formula & symmetry & functional & result & lab value \\
\hline
Mn6ScGe6 & P6/mmm & r²SCAN & crystallographic density D_x 7.32 g/cm³; formation energy with respect to competing phases 3 meV atom⁻¹; cohesive energy per atom 3.88 eV/atom; DOS at the Fermi level 0.23 per eV per atom & - \\
V3PaO6 & R3 & r²SCAN & crystallographic density D_x 6.91 g/cm³; formation energy with respect to competing phases 43 meV atom⁻¹; cohesive energy per atom 6.65 eV/atom & - \\
AuCa & Cmcm & r²SCAN & crystallographic density D_x 7.83 g/cm³; formation energy with respect to competing phases -43 meV atom⁻¹; cohesive energy per atom 3.60 eV/atom; DOS at the Fermi level 0.63 per eV per atom & - \\
Na8As2Se & C2/m & r2SCAN+rVV10 & crystallographic density D_x 2.58 g/cm³; formation energy with respect to competing phases 27 meV atom⁻¹; cohesive energy per atom 2.34 eV/atom & - \\
In6Ba & Cmmm & r²SCAN & crystallographic density D_x 6.57 g/cm³; formation energy with respect to competing phases 63 meV atom⁻¹; cohesive energy per atom 2.65 eV/atom; DOS at the Fermi level 0.44 per eV per atom & - \\
ScMnGe2 & Pbam & r²SCAN & crystallographic density D_x 6.10 g/cm³; formation energy with respect to competing phases -25 meV atom⁻¹; cohesive energy per atom 4.31 eV/atom; DOS at the Fermi level 0.37 per eV per atom & - \\
AgAlSnTe4 & I-4 & r²SCAN & crystallographic density D_x 5.33 g/cm³; formation energy with respect to competing phases -3 meV atom⁻¹; cohesive energy per atom 3.01 eV/atom & - \\
VS & P6_3/mmc & r²SCAN & crystallographic density D_x 4.40 g/cm³; formation energy with respect to competing phases -95 meV atom⁻¹; cohesive energy per atom 5.13 eV/atom & density = 4.89 g/cm³ (hexagonal, theoretical density) \\
Cu2HgSnTe2S2 & C2 & r2SCAN+rVV10 & crystallographic density D_x 6.33 g/cm³; formation energy with respect to competing phases 55 meV atom⁻¹; cohesive energy per atom 3.19 eV/atom & - \\
CsNaB10O18H4 & Pc & r²SCAN & crystallographic density D_x 2.50 g/cm³; formation energy with respect to competing phases -6 meV atom⁻¹; cohesive energy per atom 5.98 eV/atom & - \\
RuMgLaBaO6 & R3 & r2SCAN+rVV10 & crystallographic density D_x 6.59 g/cm³; formation energy with respect to competing phases 11 meV atom⁻¹; cohesive energy per atom 5.92 eV/atom & - \\
ScPO4·2H2O & P21/c & r2SCAN+rVV10 & crystallographic density D_x 2.39 g/cm³; formation energy with respect to competing phases 13 meV atom⁻¹; cohesive energy per atom 4.98 eV/atom & density = 2.36 g/cm³ (kolbeckite) \\
CrSe2 & P-3m1 & r²SCAN & crystallographic density D_x 5.57 g/cm³; cohesive energy per atom 3.49 eV/atom; DOS at the Fermi level 0.509 per eV per atom & - \\
IrSnTe & P2_1/c & r²SCAN & crystallographic density D_x 10.65 g/cm³; formation energy with respect to competing phases 2 meV atom⁻¹; cohesive energy per atom 4.62 eV/atom & - \\
Ni2Mg2H5 & P4/mmm & GGA-PBEsol & crystallographic density D_x 4.04 g/cm³; formation energy with respect to competing phases 25 meV atom⁻¹; DOS at the Fermi level 0.18 per eV per atom & - \\
cubic MgNaH3 & - & r²SCAN & crystallographic density D_x 1.49 g/cm³; formation energy with respect to competing phases 18 meV atom⁻¹; cohesive energy per atom 2.24 eV/atom & - \\